compound; system; method; remark; IR intensity gained per cell (single-line equivalent at equal height) [km/mol]
SiO2(101) (α-cristobalite, 4.9 single silanols/nm²); gain peak (mostly the bend of OH bonded to Hf and Si) in the infrared difference spectrum (after less before, reacting groups only, field normal to the surface, 20 cm-1 line width) of the step O-H* + HfBr4 → O-HfBr3* + HBr, 1.6 nm² supercell; r²SCAN+rVV10; "not checked against measurements; the product may have lower forms"; 130
clean Si(001)-2×1; gain peak (mostly the As-H stretch of AsH2 bonded to Si) in the infrared difference spectrum (after less before, reacting groups only, field normal to the surface, 20 cm-1 line width) of the step AsH3(g) → AsH2* + H* (at the two atoms of one dimer (bare Si and bare Ge)), 2.4 nm² cell; r²SCAN+rVV10; "not checked against measurements; this method's intensities are noisy on Si and Ge, and weak ones by twofold or more; the product may have lower forms"; 3.8